{"compound": "amorphous InGaZnO4 of low density (5.53 g/cm³)", "system": "O atom (bonded to 1 In, 1 Ga and 1 Zn at 1.83 to 2.11 Å) (the lower in coupling of 2 such), defect-free, quenched sample 4", "method": "HSE06 on r2SCAN geometries", "remark": "such values missed their lab check; a learned potential made the glass", "¹⁷O quadrupole coupling constant (C_Q) [MHz]": 4.55}
{"compound": "a-In-Zn-O (cation ratio In:Zn = 1:1)", "system": "O atom (bonded to 3 In and 1 Zn; to 2 In and 2 Zn without the defect; 2.73 Å from the defect) at an O vacancy holding two H (charge 0; as two H on metals; the missing O was bonded to 2 In and 1 Zn; nearest metals Zn at 1.9 Å, In at 2.0 Å, In at 2.1 Å, In at 3.1 Å and In at 3.4 Å)", "method": "DFT-r2SCAN", "remark": "such values missed their lab check; a learned potential made the glass; includes a lasting rearrangement of the glass", "¹⁷O quadrupole coupling constant (C_Q) [MHz]": 2.02, "EFG asymmetry parameter η": 0.40}
{"compound": "amorphous In-Ga-Zn oxide (In:Ga:Zn = 3:1:1)", "system": "O atom (bonded to 4 In and 1 Ga; to 3 In and 1 Ga without the defect; 3.44 Å from the defect) at interstitial H (charge +1; as a hydroxyl; nearest metals In at 2.5 Å, Zn at 2.6 Å, In at 2.8 Å, In at 2.8 Å and Zn at 2.8 Å)", "method": "DFT-r2SCAN", "remark": "such values missed their lab check; a learned potential made the glass; includes a lasting rearrangement of the glass", "¹⁷O quadrupole coupling constant (C_Q) [MHz]": -2.79, "EFG asymmetry parameter η": 0.75}
{"compound": "amorphous In-Ga-Zn-O (In:Ga:Zn = 10:1:1)", "system": "O atom (bonded to 4 In; 3.49 Å from the defect) at interstitial H (charge -1; as a hydroxyl; nearest metals In at 2.4 Å, In at 2.5 Å, In at 2.6 Å, In at 2.7 Å and In at 2.9 Å)", "method": "LAK on r2SCAN geometries", "remark": "such values missed their lab check; a learned potential made the glass; the structure isn't a minimum in HSE06; it may ionize in a larger cell; metals trap two of the electrons, and in HSE06 such forms are almost never as stable as charge +1; includes a lasting rearrangement of the glass", "¹⁷O quadrupole coupling constant (C_Q) [MHz]": 1.95}